Computed values

According to r2SCAN on r2SCAN+rVV10 geometries, a surface Co atom (bonded to 9 Co, and to Si of the adsorbate; level with the adsorbate-free surface's top heavy atom; one of 3 alike) beside reacted SiMe3Cl (split into C2H6Si (on Co), CH3 (on Co) and Cl (on Co)) on clean Co(0001) (coverage 1.19 per nm²) (remark: other products may be lower) has a Co Bader charge (ground state) of -0.25 e, a Bader atomic charge q(Co) in the core-hole final state, hole charge counted of -0.29 e, a local spin moment m_s(Co) in the ground state of 1.55 μ_B, a local spin moment of Co in the presence of the core hole of 0.34 μ_B and a spread of initial-state Co 2p3/2 binding-energy shifts over like sites (maximum minus minimum) of 0.08 eV.